DFT results

Calculations on La2ScCu [P4mm] with N12 yield a ΔEf of 0.0 eV per atom.
With SCAN, we obtain for PdSi [P4/nmm] (remark: doubtful: it includes the strain energy of another functional's geometry) a ΔEf of -0.5 eV per atom. Experiment gives PdSi (Pnma) a formation enthalpy of -57.7 kJ/mol (298 K).
Calculations on Mg2Lu3In [P-3m1] with DFT-HSE06 yield a ΔEf of -0.3 eV per atom.
Calculations on trigonal Ti2C [R-3m] with DFT-HSE06 (remark: doubtful: it includes the strain energy of another functional's geometry) yield a ΔEf of -0.8 eV per atom.
With DFT-r2SCAN, we obtain for MgHgZnSSe2 [Cc] a ΔEf of -0.9 eV per atom.
Calculations on SnGe6C [Pm] with SOGGA11 yield a ΔEf of 0.3 eV per atom.
Calculations on Sc3C2 [R-3c] with PET-OMat-S (machine-learned potential) yield a ΔEf of -0.5 eV per atom.
With DFT (LDA), we obtain for Mg2LaNbO6 [R3] a ΔEf of -3.3 eV per atom.
Calculations on ScPtAs [F-43m] with DFT-HSE06 yield a ΔEf of -1.3 eV per atom.
With PET-OMat-S (machine-learned potential), we obtain for Ca8N4Se [F-43m] a ΔEf of -0.9 eV per atom.
Calculations on RbNa2H3 [Immm] with DFT (LDA) yield a ΔEf of -0.3 eV per atom.
With PET-OMAD-S (machine-learned potential), we obtain for Cs4AuBr3 [Cmmm] a ΔEf of -1.4 eV per atom.